Simulation summary

At the r2SCAN+U level, barium manganese tantalate (Ba<sub>3</sub>MnTa<sub>2</sub>O<sub>9</sub>) (#164) shows a square root of the per-axis mean-square displacement (MSD) of Ba at 0 K of 0.036 Å, a square root of the per-axis mean-square displacement (MSD) of Mn at 0 K of 0.042 Å, a square root of the per-axis mean-square displacement (MSD) of Ta at 0 K of 0.026 Å and a square root of the per-axis mean-square displacement (MSD) of O at 0 K of 0.060 Å.
At the r2SCAN+U level, Y<sub>2</sub>AlVO<sub>6</sub> (#14) shows a V rms displacement from equilibrium along a, ⟨u_a²⟩^(1/2), at 298 K of 0.054 Å, an RMS atomic displacement (V, b axis, 298 K) of 0.055 Å, a √⟨u_c²⟩ of V at 298 K of 0.055 Å, an O rms displacement from equilibrium along a, ⟨u_a²⟩^(1/2), at 298 K of 0.071 Å, an RMS atomic displacement (O, b axis, 298 K) of 0.069 Å and a √⟨u_c²⟩ of O at 298 K of 0.070 Å.
According to HSE06 + spin-orbit coupling, p-type conduction in BaMg<sub>2</sub>Hf<sub>2</sub>O<sub>7</sub> (#139) has a peak relaxation-time-normalized power factor at room temperature of 13 ×10¹⁰ W/(m K² s), a peak relaxation-time-normalized power factor at 600 K of 26 ×10¹⁰ W/(m K² s) and a peak relaxation-time-normalized power factor at 900 K of 40 ×10¹⁰ W/(m K² s).
At the r2SCAN level, CaCu3O4 (Cmmm) shows a vibrational Helmholtz free energy at 50 K of 56 meV atom⁻¹, a vibrational Helmholtz free energy at 100 K of 54 meV atom⁻¹, a vibrational Helmholtz free energy at 200 K of 43 meV atom⁻¹, a vibrational Helmholtz free energy at 298 K of 23 meV atom⁻¹, a vibrational Helmholtz free energy at 600 K of -75 meV atom⁻¹ and a vibrational Helmholtz free energy at 1000 K of -261 meV atom⁻¹.
At the r2SCAN level, Ta<sub>3</sub>AlC<sub>2</sub> MAX phase (at a temperature of 600 K) shows a third-order anharmonic force in classically sampled thermal configurations as a percent of the harmonic force of 17, a 4ph percentage of the scattering rate of heat-carrying modes of 15 and a Wigner coherence term as a percentage of total κ<sub>L</sub> of 1.
At the HSE06 + spin-orbit coupling level, p-type conduction in YSbS<sub>3</sub> (#11) shows a peak relaxation-time-normalized power factor at room temperature of 5.9 ×10¹⁰ W/(m K² s), a peak relaxation-time-normalized power factor at 600 K of 16 ×10¹⁰ W/(m K² s) and a peak relaxation-time-normalized power factor at 900 K of 24 ×10¹⁰ W/(m K² s).
According to r2SCAN, Y<sub>2</sub>ScSbO<sub>7</sub> (#74) has an ε(0) of 21.3.
According to r2SCAN, Sr3In2Ge3O12 (Ia-3d) has an average Sr vibrational frequency ω<sub>av</sub> of 153 cm^-1, an average In vibrational frequency ω<sub>av</sub> of 175 cm^-1, an average Ge vibrational frequency ω<sub>av</sub> of 295 cm^-1 and an average O vibrational frequency ω<sub>av</sub> of 445 cm^-1.
According to HSE06, Ba<sub>3</sub>Mo<sub>2</sub>O<sub>6</sub>N<sub>2</sub> (#166) has a high-frequency dielectric constant of 3.78, a refraction index of 1.95, a linear birefringence of 0.129, a below-bandgap Fresnel reflectance of 0.103 and a clamped-ion polarisability of 25.5 Å³ per formula unit.
According to r2SCAN, SiPN<sub>3</sub> (#4) (remark: signs depend on the cell's orientation) has an electro-optical coefficient r22 of -1.00 pm/V, an electro-optical coefficient r43 of 0.59 pm/V, an electro-optical coefficient r32 of 0.58 pm/V, an electro-optical coefficient r12 of 0.48 pm/V, an electro-optical coefficient r61 of 0.35 pm/V and an electro-optical coefficient r41 of -0.09 pm/V.
According to r2SCAN, enargite-type copper thiophosphate has a pressure shift rate of the highest-frequency vibrational mode of 7.0 cm-1/GPa, a Grüneisen parameter of the highest-frequency mode of 1.24, a minimum mode Grüneisen parameter γ<sub>min</sub> (ω ≥ 50 cm-1) of -0.1 and a K<sub>0</sub> of 88 GPa.
According to r2SCAN+U, double perovskite Sr<sub>2</sub>CoUO<sub>6</sub> (at a temperature of 300 K) has an upper cut-off frequency enclosing 50% of the integrated spectral thermal conductivity κ(ω) of 53 cm^-1 and an upper cut-off frequency enclosing 90% of the integrated spectral thermal conductivity κ(ω) of 434 cm^-1.
At the r2SCAN level, SrTiN2 (P4/nmm) (at 300 K) shows a third-order anharmonic force in classically sampled thermal configurations as a percent of the harmonic force of 13, a 4ph percentage of the scattering rate of heat-carrying modes of 7 and a Wigner coherence term as a percentage of total κ<sub>L</sub> of 2.
According to r2SCAN, Ca<sub>2</sub>MnAs<sub>2</sub> (#36) has a square root of the per-axis mean-square displacement (MSD) of Ca at 0 K of 0.054 Å, a square root of the per-axis mean-square displacement (MSD) of Mn at 0 K of 0.047 Å and a square root of the per-axis mean-square displacement (MSD) of As at 0 K of 0.043 Å.
According to r2SCAN + spin-orbit coupling, p-type conduction in Y<sub>3</sub>MgAlS<sub>7</sub> (#173) has a peak relaxation-time-normalized power factor at room temperature of 6.8 ×10¹⁰ W/(m K² s), a peak relaxation-time-normalized power factor at 600 K of 15 ×10¹⁰ W/(m K² s) and a peak relaxation-time-normalized power factor at 900 K of 21 ×10¹⁰ W/(m K² s).
At the r2SCAN+U and HSE06 level, NiW<sub>3</sub>(PO<sub>4</sub>)<sub>6</sub> (#1) shows a high-frequency dielectric constant of 3.48, an ionic part of the relative permittivity of 6.66, a refraction index of 1.86, a linear birefringence of 0.066, a below-bandgap Fresnel reflectance of 0.091 and a clamped-ion polarisability of 50.0 Å³ per formula unit.
At the r2SCAN + spin-orbit coupling level, electrons in the conduction band of MgZnTe<sub>2</sub> (#122) shows a 900 K Seebeck coefficient when doped to 1e+18 carriers per cubic centimeter of -462 μV/K, a 900 K Seebeck coefficient when doped to 1e+19 carriers per cubic centimeter of -280 μV/K, a 900 K Seebeck coefficient when doped to 1e+20 carriers per cubic centimeter of -186 μV/K and a 900 K Seebeck coefficient when doped to 1e+21 carriers per cubic centimeter of -135 μV/K.
According to HSE06 + spin-orbit coupling, electrons in the conduction band of Ga<sub>2</sub>Te<sub>2</sub>Se (#9) has a peak relaxation-time-normalized power factor at room temperature of 23 ×10¹⁰ W/(m K² s), a peak relaxation-time-normalized power factor at 600 K of 56 ×10¹⁰ W/(m K² s) and a peak relaxation-time-normalized power factor at 900 K of 84 ×10¹⁰ W/(m K² s).
According to r2SCAN, CaMg<sub>2</sub>MnSe<sub>4</sub> (#139) (at a temperature of 300 K) has a κ<sub>lat</sub> of 2.6 W m⁻¹ K⁻¹, an isotopically pure lattice thermal conductivity of 2.7 W m⁻¹ K⁻¹, a κ<sub>ph</sub> with boundary scattering for 100 nm grains of 1.8 W m⁻¹ K⁻¹, a lattice contribution to the thermal diffusivity of 1.5 mm²/s, an isochoric volumetric heat capacity of 1.80 MJ/(m³ K) and a heat-capacity-weighted anharmonic phonon linewidth as a percentage of frequency of 6.4.
At the HSE06 + spin-orbit coupling level, electrons in the conduction band of Ba<sub>8</sub>In<sub>8</sub>O<sub>19</sub> (#8) shows a peak relaxation-time-normalized power factor at room temperature of 3.1 ×10¹⁰ W/(m K² s), a peak relaxation-time-normalized power factor at 600 K of 8.2 ×10¹⁰ W/(m K² s) and a peak relaxation-time-normalized power factor at 900 K of 13 ×10¹⁰ W/(m K² s).
At the r2SCAN level, BaMg<sub>2</sub>V<sub>2</sub>O<sub>8</sub> (#142) shows a frequency of the strongest IR mode of 788 cm^-1, a highest infrared intensity among the vibrational modes of 2913 km/mol, a total intensity of the IR-active modes of 9553 km/mol and a highest LO frequency of the IR-active modes of 927 cm^-1.
According to r2SCAN + spin-orbit coupling, Bi<sub>2</sub>Ge<sub>3</sub>Se<sub>6</sub> (#160) (remark: The undoped crystal's own electrons and holes change the coefficient by 10 μV/K or more up to 10²⁰ per cm³ at 300 K, up to 10²¹ at 600 K and up to 10²¹ at 900 K, and the second set's often at heavier doping and lower temperature too. Those values, of which some even have their sign reversed, hang on the overlap, and on giving electrons and holes the same relaxation time. r2SCAN can close a real gap. HSE06 gives these bands no gap) has an undoped thermopower S at room temperature with relaxation time inversely proportional to the DOS of 13 μV/K, an undoped thermopower S at 600 K with relaxation time inversely proportional to the DOS of 23 μV/K and an undoped thermopower S at 900 K with relaxation time inversely proportional to the DOS of 28 μV/K.
At the r2SCAN + spin-orbit coupling level, electrons in TlErSe2 (R-3m) shows a 600 K Seebeck coefficient when doped to 1e+18 carriers per cubic centimeter of -706 μV/K, a 600 K Seebeck coefficient when doped to 1e+19 carriers per cubic centimeter of -508 μV/K, a 600 K Seebeck coefficient when doped to 1e+20 carriers per cubic centimeter of -311 μV/K and a 600 K Seebeck coefficient when doped to 1e+21 carriers per cubic centimeter of -137 μV/K.
According to r2SCAN+U, Li<sub>2</sub>CoW<sub>2</sub>O<sub>8</sub> (#2) (at a temperature of 300 K) has a third-order anharmonic force in classically sampled thermal configurations as a percent of the harmonic force of 15, a 4ph percentage of the scattering rate of heat-carrying modes of 7 and a Wigner coherence term as a percentage of total κ<sub>L</sub> of 7.